Calculated properties

monoclinic CoTi2S4 [C2/m] by PBEsol -> average first-shell bond length around the S site 2.370 angstrom
monoclinic MgWS4 [P2/c] by r2SCAN -> average first-shell bond length around the S site 2.423 angstrom
LuNbS4 [C2/c] by r2SCAN -> average first-shell bond length around the S site 2.399 angstrom
monoclinic C4H4N6S5 [P2_1/c] by HSE06+D3 -> average first-shell bond length around the S site 1.708 angstrom